Calculated properties

Compound & System & Functional & Remark & Result \\
\hline
RuF₅ surface species on a RuAl(100) slab with aluminum termination & - & detailed balance with unit sticking on r2SCAN+rVV10//rev-vdW-DF2 & the same calculation in rev-vdW-DF2 missed its lab check on binding energies & lg(k$_{des}$/s⁻¹) at T = 200 °C -78.7; lg(k$_{des}$/s⁻¹) at T = 300 °C -61.8; lg(k$_{des}$/s⁻¹) at T = 400 °C -49.9 \\
gaseous MoPhCl5 & name: pentachloro(phenyl)molybdenum & ωB97X-D3(BJ) & - & r(Mo-C) (center to ligand) 2.140 Å; smallest molybdenum–chlorine internuclear separation (central atom to ligand) 2.259 Å; longest Mo–Cl distance from the central atom to a ligand 2.318 Å; smallest C–Mo–Cl valence angle 77 degrees; largest angle subtended at Mo by C and Cl 149 degrees; smallest chlorine–molybdenum–chlorine angle 80 degrees \\
the gas-phase ion-pair formation e⁻ + GeH2Cl2 → GeH2Cl⁺ + Cl⁻ + e⁻ & - & r2SCAN-D4//ωB97X-D3(BJ) & not checked against measurements & thermodynamic threshold (T = 0 K) 8.56 eV \\
gaseous CuF(dmap) & name: (1-dimethylamino-2-propoxo)fluorocopper & ωB97M-V//ωB97X-D3(BJ) & a ground state's spin is unsure; the ion is at best metastable & cation relaxation energy (E$_{relaxed}$ − E$_{neutral}$ geometry) -0.19 eV \\
reactant complex (RC) for the ligand-exchange reaction WO$_{2}$Cl$_{2}$ + Al(CH$_{3}$)$_{3}$ → WO$_{2}$(CH$_{3}$)Cl + Al(CH$_{3}$)$_{2}$Cl in the gas phase & spin multiplicity 1 & ωB97X-D3(BJ) & - & interatomic distance R(W-Cl) for the bond cleaved during the reaction 2.27 Å; Mayer bond order of the reaction's scissile W–Cl bond 1.14; interatomic distance R(Al-C) for the bond cleaved during the reaction 2.10 Å; Mayer bond order of the reaction's scissile Al–C bond 0.62; d(W–C) for the bond formed by the reaction 2.51 Å; Mayer bond order of the W–C bond formed in the reaction 0.46 \\
the 180° domain wall on (10-10) in wurtzite ZnSe & the zigzag inversion boundary IDB*, at +3% biaxial strain across the polar axis & r2SCAN+rVV10 & - & mean Zn bond length inside a domain 2.479 Å; average bond length of Zn at the domain wall 2.480 Å; mean bond length l$_{av}$ of Zn at the top of the barrier to domain-wall motion 2.464 Å \\
the reactant complex of the gas-phase ligand exchange RhCl(PF3)2 + SiH2Cl2 → RhH(PF3)2 + SiHCl3 & singlet & ωB97X-D3(BJ) & - & interatomic distance R(Rh-Cl) for the bond cleaved during the reaction 2.31 Å; Mayer bond order of the reaction's scissile Rh–Cl bond 0.81; interatomic distance R(Si-H) for the bond cleaved during the reaction 1.82 Å; Mayer bond order of the reaction's scissile Si–H bond 0.35; d(Rh–H) for the bond formed by the reaction 1.63 Å; Mayer bond order of the Rh–H bond formed in the reaction 0.59 \\
intermediate formed when MoOF$_{4}$ undergoes gas-phase ligand exchange with Al(CH$_{3}$)$_{2}$Cl to yield MoOClF$_{3}$ and Al(CH$_{3}$)$_{2}$F & singlet spin state, old bonds retained alongside the new & r2SCAN-D4//ωB97X-D3(BJ) & not checked against measurements & enthalpy change from the free reactants at 298 K -100.1 kJ/mol \\